Computed values

crystal, symmetry, method, result
AgZn2AlS4, "I-42m, no. 121", r²SCAN, mean linear thermal expansion coefficient at 300 K within the full quasi-harmonic approximation (r2SCAN) 7.1 ppm/°C; percentage of the positive CTE contribution offset by negative-Grüneisen modes at 300 K (r2SCAN) 8 %
MnPt7, "Fm-3m, no. 225", PBEsol+DMFT at 600 K with a fixed double counting, "percentage of magnetic-ion-derived states at the poorer edge of the DMFT gap Eg, reported as 0 if Eg is zero or set by a wide band 0.00 %"
SrCaTi2O6, "Cmcm, no. 63", AFQMC on the volume (with the RPA's size correction), B0 (AFQMC) 189.7 GPa; V0 (AFQMC) 11.49 Å3/atom; auxiliary-field quantum Monte Carlo correction to the volume -0.6 %
K2Ca4Si8O21, "P-1, no. 2", diffusion Monte Carlo on cohesion (with LDA's fixed nodes), DMC cohesive energy 6.16 eV per atom